Simulation summary

| Formula | Case | Method | Remark | Result |
|---|---|---|---|---|
| bare W(110) | MoO2Cl2 adsorbed on a full inhibitor layer of pyridine (bound by pyridine → C5H4N* + ½ H2; 4.7 per nm²), 1.48 nm² cell | transition-state theory on rev-vdW-DF2//r²SCAN+rVV10 | not checked against measurements; it binds more strongly between the inhibitors; the adsorbed precursor is ionized, so this holds only at about one per cell; with estimated vibrations | Arrhenius E_a for molecular desorption at 400 °C 0.68 eV; log10 of the first-order rate constant for molecular desorption in s⁻¹ at 250 °C 9.8; log10 of the first-order rate constant for molecular desorption in s⁻¹ at 400 °C 11.3; log10 of the first-order rate constant for molecular desorption in s⁻¹ at 550 °C 12.2 |
| amorphous Al2O3 with 7.2 OH/nm² | trimethylgallium adsorbed on a full inhibitor layer of aniline (bound by aniline + OH* → C6H6N* + H2O; 4.5 per nm²), less one molecule per cell,, 1.11 nm² periodic slab model | transition-state theory on ωB97M-V//r²SCAN+rVV10 | not checked against measurements; one patch of a glass that a learned potential made; the slab has a lower form; with estimated vibrations | Arrhenius E_a for molecular desorption at 250 °C 0.91 eV; log10 of the first-order rate constant for molecular desorption in s⁻¹ at 150 °C 5.2; log10 of the first-order rate constant for molecular desorption in s⁻¹ at 250 °C 7.3; log10 of the first-order rate constant for molecular desorption in s⁻¹ at 350 °C 8.7 |
| methylated a-SiO2 (SiOCH model) with 2.8 Si-CH3 and 1.4 OH per nm² | hexanethiol adsorbed, 1.45 nm² periodic slab model | transition-state theory on optB88-vdW//r²SCAN+rVV10 | not checked against measurements; one patch of a glass that a learned potential made; the slab may have a lower form | Arrhenius E_a for molecular desorption at 250 °C 1.01 eV; log10 of the first-order rate constant for molecular desorption in s⁻¹ at 150 °C 5.7; log10 of the first-order rate constant for molecular desorption in s⁻¹ at 250 °C 8.0; log10 of the first-order rate constant for molecular desorption in s⁻¹ at 350 °C 9.5; log10 of the first-order rate constant for molecular desorption in s⁻¹ at 450 °C 10.6 |
| amorphous Ta2O5 with 4.7 OH per nm² | bis(dimethylamino)dimethylsilane adsorbed, 1.27 nm² cell | transition-state theory on optB88-vdW//r²SCAN+rVV10 | not checked against measurements; one patch of a glass that a learned potential made; the slab has a lower form | Arrhenius E_a for molecular desorption at 250 °C 1.45 eV; log10 of the first-order rate constant for molecular desorption in s⁻¹ at 150 °C 3.1; log10 of the first-order rate constant for molecular desorption in s⁻¹ at 250 °C 6.4; log10 of the first-order rate constant for molecular desorption in s⁻¹ at 350 °C 8.6; log10 of the first-order rate constant for molecular desorption in s⁻¹ at 450 °C 10.2 |
| clean (100) surface of TiN | MoCl5 adsorbed on a full inhibitor layer of butyltrihydroxysilane (bound by Si(nBu)(OH)3 → SiC4H11O3* + ½ H2; 5.6 per nm²), 1.78 nm² periodic slab model | transition-state theory on rev-vdW-DF2//r²SCAN+rVV10 | not checked against measurements; its electronic state is in doubt; the adsorbed precursor is ionized, so this holds only at about one per cell; with estimated vibrations | Arrhenius E_a for molecular desorption at 400 °C 0.59 eV; log10 of the first-order rate constant for molecular desorption in s⁻¹ at 250 °C 11.1; log10 of the first-order rate constant for molecular desorption in s⁻¹ at 400 °C 12.4; log10 of the first-order rate constant for molecular desorption in s⁻¹ at 550 °C 13.2 |
| bare Ru(0001) surface | trimethylaluminium adsorbed on a full inhibitor layer of butanethiol (bound by BuSH → C4H9S* + ½ H2; 5.7 per nm²), less one molecule per cell,, 1.57 nm² periodic slab model | transition-state theory on optB88-vdW//r²SCAN+rVV10 | not checked against measurements; with estimated vibrations | Arrhenius E_a for molecular desorption at 250 °C 0.44 eV; log10 of the first-order rate constant for molecular desorption in s⁻¹ at 150 °C 10.6; log10 of the first-order rate constant for molecular desorption in s⁻¹ at 250 °C 11.6; log10 of the first-order rate constant for molecular desorption in s⁻¹ at 350 °C 12.3 |
| hydroxylated m-ZrO2(-111) with 4.5 bridging OH/nm² | tricarbonyl(trimethylenemethane)ruthenium adsorbed on a full inhibitor layer of acetic acid (bound by AcOH + OH* → C2H3O2* + H2O; 4.5 per nm²), less one molecule per cell,, 1.33 nm² periodic slab model | transition-state theory on ωB97M-V//r²SCAN+rVV10 | not checked against measurements; with estimated vibrations | Arrhenius E_a for molecular desorption at 250 °C 0.89 eV; log10 of the first-order rate constant for molecular desorption in s⁻¹ at 150 °C 6.9; log10 of the first-order rate constant for molecular desorption in s⁻¹ at 250 °C 9.0; log10 of the first-order rate constant for molecular desorption in s⁻¹ at 350 °C 10.3 |
| amorphous Si3N4 with 4.3 NH2 and 4.3 NH per nm² | (ethylcyclopentadienyl)(pyrrolyl)ruthenium adsorbed on a full inhibitor layer of acetylacetone (enol) (bound by Hacac + NH2* → C5H7O2* + NH3; 3.4 per nm²), less one molecule per cell,, 1.16 nm² cell | transition-state theory on ωB97M-V//r²SCAN+rVV10 | not checked against measurements; one patch of a glass that a learned potential made; the slab has a lower form; with estimated vibrations | Arrhenius E_a for molecular desorption at 250 °C 0.90 eV; log10 of the first-order rate constant for molecular desorption in s⁻¹ at 150 °C 7.2; log10 of the first-order rate constant for molecular desorption in s⁻¹ at 250 °C 9.3; log10 of the first-order rate constant for molecular desorption in s⁻¹ at 350 °C 10.7 |